Ti2AlN (P6_3/mmc, no. 194), MAX phase, uniaxial tension along [0001], all other stress components relaxed | PBEsol (remark: the same calculation in r2SCAN missed its lab check) | ideal tensile strength (first peak of the true stress) 29.7 GPa
bulk La2O3 (P-3m1), etch reaction 1/2 La2O3(s) + 3 Hacnac(g) → La(acnac)3(g) + 1.5 H2O(g) (acnac = 4-iminopent-2-en-2-olate) | RPBE//r²SCAN+rVV10 (remark: only r2SCAN+rVV10 has a lab check's verdict) | overall reaction energy per atom removed 0.28 eV